{"formula": "tetragonal CuPdCaSi2", "sg": "#119", "xc": "r2SCAN meta-GGA", "volume [Å³/atom]": 16.8}
{"formula": "orthorhombic AuNi2La2", "sg": "#65", "xc": "r2SCAN meta-GGA", "shear modulus [GPa]": 20.7, "Young's modulus [GPa]": 57.2, "Poisson ratio": 0.38, "density [g/cm³]": 9.17, "hydrostatic bulk modulus [GPa]": 79.3, "universal anisotropy index": 0.27}